Calculations on the reaction MoCl5 → MoCl5* (between the inhibitors) at a full inhibitor layer of ethanol (bound by EtOH → C2H5O* + ½ H2; 5.7 per nm²) on clean Ru(0001) (1.57 nm² supercell, gas pressure 10 Pa) with transition-state theory on r2SCAN+rVV10 (remark: not checked against measurements; from a constrained structure, not a true saddle; the adsorbed precursor is ionized, so this holds only at about one per cell; the inhibitors move aside, over an unknown barrier; the top may be a constrained point on the way into the layer; with estimated vibrations) yield a common logarithm of the net per-site reaction rate in s⁻¹ at 250 °C, competition from other reactions ignored of 4.1, a common logarithm of the net per-site reaction rate in s⁻¹ at 400 °C, competition from other reactions ignored of 4.1 and a common logarithm of the net per-site reaction rate in s⁻¹ at 550 °C, competition from other reactions ignored of 3.7.
Calculations on the reaction O-H* + Ru(cymene)(chd) → O-Ru(chd)(cymene·H)* (Ru(cymene)(chd) = (1,3-cyclohexadiene)(p-cymene)ruthenium) at a full inhibitor layer of bis(dimethylamino)dimethylsilane (bound by SiMe2(NMe2)2 + H* → SiC4H12N* + C2H7N; 0.7 per nm²) on methylated amorphous SiO$_2$ as a model for SiOCH, with 2.8 Si–CH$_3$ nm⁻² and 1.4 OH nm⁻² (1.45 nm² supercell, gas pressure 10 Pa) with transition-state theory on HSE06-D3(BJ)//r2SCAN+rVV10 (remark: not checked against measurements; an unconfirmed saddle; one patch of a glass that a learned potential made; the product can fall back, so it assumes a further step that takes 1 s; the slab may have a lower form; with estimated vibrations) yield a common logarithm of the net per-site reaction rate in s⁻¹ at 150 °C, competition from other reactions ignored of -22.0, a common logarithm of the net per-site reaction rate in s⁻¹ at 250 °C, competition from other reactions ignored of -20.9 and a common logarithm of the net per-site reaction rate in s⁻¹ at 350 °C, competition from other reactions ignored of -20.2.
Calculations on the reaction Mo(NMe2)4 → Mo(NMe2)3* + NMe2* (Mo(NMe2)4 = tetrakis(dimethylamido)molybdenum) at a full inhibitor layer of (dimethylamino)trimethylsilane (bound by SiMe3(NMe2) → SiC5H14N* + ½ H2; 2.0 per nm²) on bare W(110) (1.48 nm² cell, gas at 10 Pa) with transition-state theory on rev-vdW-DF2//r2SCAN+rVV10 (remark: not checked against measurements; a product has no bond to the surface, and might desorb; the inhibitors move aside, over an unknown barrier; the product can fall back, so it assumes a further step that takes 1 s; with estimated vibrations) yield a common logarithm of the net per-site reaction rate in s⁻¹ at 150 °C, competition from other reactions ignored of -29.7, a common logarithm of the net per-site reaction rate in s⁻¹ at 250 °C, competition from other reactions ignored of -25.7 and a common logarithm of the net per-site reaction rate in s⁻¹ at 350 °C, competition from other reactions ignored of -24.3.
With transition-state theory on r2SCAN+rVV10, we obtain for the reaction [C4H9S]* + Zr(NMe2)4 → NMe2* + [C4H9S]Zr(NMe2)3 (Zr(NMe2)4 = tetrakis(dimethylamido)zirconium) at a full inhibitor layer of butanethiol (bound by BuSH → C4H9S* + ½ H2; 6.1 per nm²), less one molecule per cell, on clean Cu(111) (1.48 nm² supercell, gas pressure 10 Pa) (remark: not checked against measurements; a higher saddle may lie on the way; a surface atom is drawn up, over an unknown barrier; an inhibitor lifts off the surface, over an unknown barrier; from a constrained structure, not a true saddle; the separated products may be too high; the true top may be higher; with estimated vibrations) a common logarithm of the net per-site reaction rate in s⁻¹ at 150 °C, competition from other reactions ignored of -32.8, a common logarithm of the net per-site reaction rate in s⁻¹ at 250 °C, competition from other reactions ignored of -27.4 and a common logarithm of the net per-site reaction rate in s⁻¹ at 350 °C, competition from other reactions ignored of -23.7.
With transition-state theory on rev-vdW-DF2//r2SCAN+rVV10, we obtain for the reaction [C4H9S]* + Ru(tmm)(CO)3 → [C4H9S]Ru(tmm)(CO)2* + CO (Ru(tmm)(CO)3 = tricarbonyl(trimethylenemethane)ruthenium) at a full inhibitor layer of butanethiol (bound by BuSH + OH* → C4H9S* + H2O; 3.0 per nm²), less one molecule per cell, on monoclinic ZrO$_2$($\bar{1}$11), hydroxylated (4.5 bridging OH per nm²) (1.33 nm² supercell, gas pressure 10 Pa) (remark: not checked against measurements; an unconfirmed saddle; with estimated vibrations) a common logarithm of the net per-site reaction rate in s⁻¹ at 150 °C, competition from other reactions ignored of -11.5, a common logarithm of the net per-site reaction rate in s⁻¹ at 250 °C, competition from other reactions ignored of -9.5 and a common logarithm of the net per-site reaction rate in s⁻¹ at 350 °C, competition from other reactions ignored of -8.1.
With transition-state theory on r2SCAN+rVV10, we obtain for the reaction BuSH → SBu* + H* (by S-H scission; BuSH = butanethiol) on wz-CoO(0001) with 5.7 bridging OH nm⁻², as a model of the native oxide on cobalt (1.40 nm² supercell, gas pressure 10 Pa) (remark: this method missed its lab check on sticking probabilities; a lower path may exist; an unconfirmed saddle; includes a rearrangement of the surface; the product can fall back, so it assumes a further step that takes 1 s; with estimated vibrations) a common logarithm of the net per-site reaction rate in s⁻¹ at 150 °C, competition from other reactions ignored of 4.4, a common logarithm of the net per-site reaction rate in s⁻¹ at 250 °C, competition from other reactions ignored of 1.6, a common logarithm of the net per-site reaction rate in s⁻¹ at 350 °C, competition from other reactions ignored of -0.9 and a common logarithm of the net per-site reaction rate in s⁻¹ at 450 °C, competition from other reactions ignored of -2.7.
With transition-state theory on ωB97M-V//r2SCAN+rVV10, we obtain for the reaction C2F3O2* + H2O → CF3COOH + OH* at a full inhibitor layer of CF3COOH (bound by CF3COOH + NH2* → C2O2F3* + NH3; 3.4 per nm²) on amorphous Si3N4 with 4.3 NH2 and 4.3 NH per nm² (1.16 nm² cell, gas at 10 Pa) (remark: r2SCAN+rVV10 missed its lab check on layers' densities and losses; a higher saddle may lie on the way; its edge-sharing tetrahedra may be unusually reactive; one patch of a glass that a learned potential made; the loss may only thin the layer; the slab has a lower form) a common logarithm of the net per-site reaction rate in s⁻¹ at 150 °C, competition from other reactions ignored of -2.9, a common logarithm of the net per-site reaction rate in s⁻¹ at 250 °C, competition from other reactions ignored of -2.3, a common logarithm of the net per-site reaction rate in s⁻¹ at 350 °C, competition from other reactions ignored of -1.9 and a common logarithm of the net per-site reaction rate in s⁻¹ at 450 °C, competition from other reactions ignored of -1.6.
Calculations on the reaction [C4H9O3P]H* + HfCp(NMe2)3 → [C4H9O3P]Hf(C5H5)(NMe2)2* + HNMe2 (HfCp(NMe2)3 = (cyclopentadienyl)tris(dimethylamido)hafnium) at a full inhibitor layer of butylphosphonic acid (bound by BuPO3H2 + OH* → PC4H10O3* + H2O; 3.3 per nm²), less one molecule per cell, on a-HfO$_2$ slab with 6.7 surface OH per nm² (1.19 nm² supercell, gas pressure 10 Pa) with transition-state theory on r2SCAN+rVV10 (remark: not checked against measurements; from a constrained structure, not a true saddle; one patch of a glass that a learned potential made; with estimated vibrations) yield a common logarithm of the net per-site reaction rate in s⁻¹ at 150 °C, competition from other reactions ignored of 1.5, a common logarithm of the net per-site reaction rate in s⁻¹ at 250 °C, competition from other reactions ignored of -0.2 and a common logarithm of the net per-site reaction rate in s⁻¹ at 350 °C, competition from other reactions ignored of -1.3.
Calculations on the reaction O-H* + Si(nPr)(OMe)3 → O-Si(nPr)(OMe)2* + MeOH (Si(nPr)(OMe)3 = trimethoxy(propyl)silane) on Cu$_2$O(100) with 5.6 bridging OH/nm² (model of native copper oxide) (1.43 nm² supercell, gas pressure 10 Pa) with transition-state theory on optB88-vdW//r2SCAN+rVV10 (remark: r2SCAN+rVV10 missed its lab check on sticking probabilities) yield a common logarithm of the net per-site reaction rate in s⁻¹ at 150 °C, competition from other reactions ignored of -4.0, a common logarithm of the net per-site reaction rate in s⁻¹ at 250 °C, competition from other reactions ignored of -4.2, a common logarithm of the net per-site reaction rate in s⁻¹ at 350 °C, competition from other reactions ignored of -4.3 and a common logarithm of the net per-site reaction rate in s⁻¹ at 450 °C, competition from other reactions ignored of -4.3.
Calculations on the reaction O-H* + SiH3Cl → O-SiH2Cl* + H2 on a-Al$_2$O$_3$ slab with 7.2 surface OH per nm² (1.11 nm² supercell, gas pressure 10 Pa) with transition-state theory on r2SCAN+rVV10 (remark: this method missed its lab check on sticking probabilities; a higher saddle may lie on the way; includes a surface proton's move; one patch of a glass that a learned potential made; other bonds change too; the slab has a lower form; with estimated vibrations) yield a common logarithm of the net per-site reaction rate in s⁻¹ at 150 °C, competition from other reactions ignored of -0.8, a common logarithm of the net per-site reaction rate in s⁻¹ at 250 °C, competition from other reactions ignored of -0.7, a common logarithm of the net per-site reaction rate in s⁻¹ at 350 °C, competition from other reactions ignored of -0.6 and a common logarithm of the net per-site reaction rate in s⁻¹ at 450 °C, competition from other reactions ignored of -0.5.
Calculations on the reaction Mo(CO)6 → Mo(CO)5* + CO* at a full inhibitor layer of 1,3-dimethylimidazol-2-ylidene (bound by IMe → C5H7N2* + ½ H2; 2.6 per nm²) on clean Mo(110) (1.54 nm² supercell, gas pressure 10 Pa) with transition-state theory on r2SCAN+rVV10 (remark: not checked against measurements; an unconfirmed saddle; the inhibitors move aside, over an unknown barrier; with estimated vibrations) yield a common logarithm of the net per-site reaction rate in s⁻¹ at 150 °C, competition from other reactions ignored of -14.5, a common logarithm of the net per-site reaction rate in s⁻¹ at 250 °C, competition from other reactions ignored of -12.4 and a common logarithm of the net per-site reaction rate in s⁻¹ at 350 °C, competition from other reactions ignored of -11.0.
With transition-state theory on r2SCAN+rVV10, we obtain for the reaction MoO2Cl2 → MoO2Cl* + Cl* on clean Ir(111) (1.02 nm² supercell, gas pressure 10 Pa) (remark: this method missed its lab check on sticking probabilities; a higher saddle may lie on the way; the adsorbed molecule has a nearly broken bond; the product can fall back, so it assumes a further step that takes 1 s) a common logarithm of the net per-site reaction rate in s⁻¹ at 150 °C, competition from other reactions ignored of 3.7, a common logarithm of the net per-site reaction rate in s⁻¹ at 250 °C, competition from other reactions ignored of 3.2, a common logarithm of the net per-site reaction rate in s⁻¹ at 350 °C, competition from other reactions ignored of 2.8 and a common logarithm of the net per-site reaction rate in s⁻¹ at 450 °C, competition from other reactions ignored of 2.4.
Calculations on the reaction Ru(tmm)(CO)3 → Ru(tmm)(CO)2* + CO* (Ru(tmm)(CO)3 = tricarbonyl(trimethylenemethane)ruthenium) at a full inhibitor layer of ethanol (bound by EtOH → C2H5O* + ½ H2; 5.4 per nm²) on clean Co(0001) (1.47 nm² supercell, gas pressure 10 Pa) with transition-state theory on r2SCAN+rVV10 (remark: not checked against measurements; a spectator ligand has slipped on or left its metal; from a constrained structure, not a true saddle; the inhibitors move aside, over an unknown barrier; the product can fall back, so it assumes a further step that takes 1 s; the top may be a constrained point on the way into the layer; with estimated vibrations) yield a common logarithm of the net per-site reaction rate in s⁻¹ at 150 °C, competition from other reactions ignored of -14.3, a common logarithm of the net per-site reaction rate in s⁻¹ at 250 °C, competition from other reactions ignored of -12.7 and a common logarithm of the net per-site reaction rate in s⁻¹ at 350 °C, competition from other reactions ignored of -13.1.
With transition-state theory on optB88-vdW//r2SCAN+rVV10, we obtain for the reaction C3H9OSi* + H2 → C3H10OSi + H* at a full inhibitor layer of (dimethylamino)trimethylsilane (bound by SiMe3(NMe2) + H* → SiC3H9* + C2H7N; 2.7 per nm²) on amorphous WO$_3$ with an OH density of 4.1 nm⁻², as a model of native W oxide (1.46 nm² supercell, gas pressure 10 Pa) (remark: r2SCAN+rVV10 missed its lab check on layers' densities and losses; one patch of a glass that a learned potential made; the loss may only thin the layer; with estimated vibrations) a common logarithm of the net per-site reaction rate in s⁻¹ at 150 °C, competition from other reactions ignored of -25.3, a common logarithm of the net per-site reaction rate in s⁻¹ at 250 °C, competition from other reactions ignored of -20.1, a common logarithm of the net per-site reaction rate in s⁻¹ at 350 °C, competition from other reactions ignored of -16.5 and a common logarithm of the net per-site reaction rate in s⁻¹ at 450 °C, competition from other reactions ignored of -13.9.
With transition-state theory on rev-vdW-DF2//r2SCAN+rVV10, we obtain for the reaction Mo(MeCp)(CO)2(NO) → Mo(MeCp)(CO)(NO)* + CO (Mo(MeCp)(CO)2(NO) = dicarbonyl(methylcyclopentadienyl)(nitrosyl)molybdenum) on AlN(0001) with every outermost Al atom capped, 75% by NH$_2$ and 25% by NH$_3$ (1.00 nm² supercell, gas pressure 10 Pa) (remark: this method missed its lab check on sticking probabilities; the polar slab has an unscreened field) a common logarithm of the net per-site reaction rate in s⁻¹ at 150 °C, competition from other reactions ignored of -15.4, a common logarithm of the net per-site reaction rate in s⁻¹ at 250 °C, competition from other reactions ignored of -12.6, a common logarithm of the net per-site reaction rate in s⁻¹ at 350 °C, competition from other reactions ignored of -10.8 and a common logarithm of the net per-site reaction rate in s⁻¹ at 450 °C, competition from other reactions ignored of -9.4.
Calculations on the reaction Si-H* + MoCl5 → Si-Cl* + MoHCl4 at a full inhibitor layer of butylphosphonic acid (bound by BuPO3H2 + H* → PC4H10O3* + H2; 5.1 per nm²), less one molecule per cell, on Si(100)-(2×1), with one H on each dimer atom (1.18 nm² cell, gas at 10 Pa) with transition-state theory on rev-vdW-DF2//r2SCAN+rVV10 (remark: not checked against measurements; a structure isn't fully relaxed; from a constrained structure, not a true saddle; with estimated vibrations) yield a common logarithm of the net per-site reaction rate in s⁻¹ at 250 °C, competition from other reactions ignored of -17.9, a common logarithm of the net per-site reaction rate in s⁻¹ at 400 °C, competition from other reactions ignored of -14.0 and a common logarithm of the net per-site reaction rate in s⁻¹ at 550 °C, competition from other reactions ignored of -11.5.